First-principles data

[r2SCAN+rVV10] Q³ α-cristobalite SiO₂(101) surface (4.9 SiOH nm⁻²), band of the O-H stretch of hydrogen-bonded OH bonded to Si (mixed with the O-H stretch of weakly hydrogen-bonded OH bonded to Hf and Si; the higher in wavenumber of 2 such; one mode per cell) at the reacting site after the step O-HfCl3* + glycol → O-HfCl2(OCH2CH2OH)* + HCl (earlier: HfCl4 binds at O-H and loses Cl as HCl), A_cell = 1.6 nm² (remark: the product may have lower forms): mean length of the stretching bonds = 0.968 Å, Cartesian force constant between the bond's two atoms (along the bond) = 46.1 eV/Å², share of the named motion in the band = 77 %, hydrogen-bond length from H to Cl = 2.26 Å
[DFT (r2SCAN)] rhombohedral LAO [R3̄c], Pd on the Al site (Pd_Al): distance from the Pd atom to its nearest neighbour, O (charge +1) = 1.97 Å, displacement of the Pd atom from the lattice site (charge +1) = 0.00 Å, distance from the Pd atom to its nearest neighbour, O (charge 0) = 1.99 Å, displacement of the Pd atom from the lattice site (charge 0) = 0.00 Å, distance from the Pd atom to its nearest neighbour, O (charge -1) = 2.10 Å, displacement of the Pd atom from the lattice site (charge -1) = 0.00 Å
[DFT (r2SCAN)] amorphous oxide with a metal composition of In:Ga:Zn = 3:1:1, O atom (bonded to 3 In and 1 Ga; to 2 In and 1 Ga without the defect; 2.93 Å from the defect) at an O vacancy holding one H (charge +1; as H on metal; the missing O was bonded to 2 In, 1 Ga and 1 Zn; nearest metals Ga at 1.7 Å, In at 2.2 Å, In at 2.3 Å, Zn at 2.7 Å and Ga at 3.2 Å) (remark: such values missed their lab check; a learned potential made the glass; includes a lasting rearrangement of the glass): quadrupole coupling C_Q of ¹⁷O = 3.50 MHz, field-gradient asymmetry η = 0.40
[HSE06-D3(BJ)//r2SCAN+rVV10] β-ZrF4(100), ligand transfer F* + Ga(CH3)3 → CH3* + GaF(CH3)2, which hands CH3 to a top Zr atom (originally bonded to 6 F), 1.54 nm² cell (remark: r2SCAN+rVV10 missed its lab check on barriers; a higher saddle may lie on the way; a lower path may exist; a more strongly bound state lies off this path): overall barrier (largest rise from any state to a later one, desorption included) = 1.88 eV
[rev-vdW-DF2] N(CH3)3 adsorbed on Al/Cu-terminated η2-CuAl(001) (axes b < c < a) (remark: this method missed its lab check on binding energies): harmonic free energy of adsorption at 10 Pa (200 °C) = 0.06 eV, harmonic free energy of adsorption at 10 Pa (300 °C) = 0.31 eV, harmonic free energy of adsorption at 10 Pa (400 °C) = 0.56 eV
[r2SCAN with HSE06 band edges] zircon (ZrSiO₄), Ru on the Zr site (Ru_Zr): zero phonon line (electron capture at charge 0) = 3.52 eV, relaxation energy (electron capture at charge 0) = 1.18 eV, mean phonon energy (electron capture at charge 0) = 86 meV, lower bound on the Huang Rhys factor (electron capture at charge 0) = 13.7, classical barrier to nonradiative capture (electron capture at charge 0) = 1.17 eV, emission width at 300 K (electron capture at charge 0) = 0.78 eV
[DD-PBE0 on HSE06 geometries] HZO [Pc], Pt on the Hf site (Pt_Hf), polar orthorhombic phase, Hf and Zr in alternate (001) planes, charge -3, spin 1/2, about C1 symmetry, nucleus: Zr with 7 O at 2.07 to 2.32 Å, 3.9 Å from the atom with the most spin (remark: hardly checked against measurements for such a metal; this charge is never the stable one; the isotropic part is numerically unsure by about 3 MHz; the isotropic part lacks core polarization): isotropic ⁹¹Zr hyperfine coupling a = -6.36 MHz
[DFT-LDA] strontium-doped Hf₀.₅Zr₀.₅O₂ in the polar Pca2_1 phase, Sr on 6.25% of cation sites with compensating V_O on 3.12% of O sites, +2% biaxial strain relative to the polar phase's (111) plane, lowest-energy orientation for this phase, one Hf₁₅Zr₁₅Sr₂O₆₂ SQS cell (remark: not checked against measurements; the best-oriented polar phase is strongly distorted): energy relative to the polar Pca21 film = -7.4 meV per formula unit
[PBE0-D3(BJ)/SMD//B3LYP-D4] the aqueous oxidation of the Si-C bond of Si(OH)2F-CH2SiH3 (a cluster model of SiC or SiCO) by H2O2, 3 further explicit waters, etchant at 1 mol/L, multistep oxidation (remark: this method missed its lab check; in ωB97M-V/SMD it lies below a neighboring minimum, so is no barrier from that side): Gibbs energy of the first transition state relative to the separated reactants (Si-O forms and H transfer, 25 °C) = 56.2 kJ/mol
[DD-PBE0 on HSE06 geometries] wurtzite AlN [P63mc], O on N's site next to Zr on Al's site, charge +1, spin 1/2, about Cs symmetry, nucleus: Zr with 4 N at 2.04 to 2.69 Å and 1 O at 2.20 Å, part of the defect and with the most spin: net spin on the atom (in its Voronoi cell) = 0.644 electrons
[HSE06 ΔSCF on r2SCAN geometries] amorphous In-Ga-O with In:Ga = 1:2, hydroxyl's O at interstitial H (charge -1; with two electrons trapped on metals) (remark: a learned potential made the glass; some sites may ionize in a larger cell; some sites aren't minima in HSE06; most sites include a lasting rearrangement of the glass; most sites are probably less stable than at charge +1): scatter (1σ) of the core-level O 1s binding-energy shift (over 33 sites) = 0.45 eV
[HSE06 on r2SCAN geometries] amorphous phase of InGaZnO₄ (3 K/ps quench), Zn atom (bonded to 4 O; 2.54 Å from the defect) at an O vacancy (charge +2; the missing O was bonded to 2 In and 2 Zn; nearest metals Zn at 2.1 Å, In at 2.2 Å, In at 2.3 Å, Zn at 2.5 Å and Ga at 2.7 Å) (remark: such values missed their lab check; a learned potential made the glass; includes a lasting rearrangement of the glass): quadrupole coupling C_Q of ⁶⁷Zn = 25.0 MHz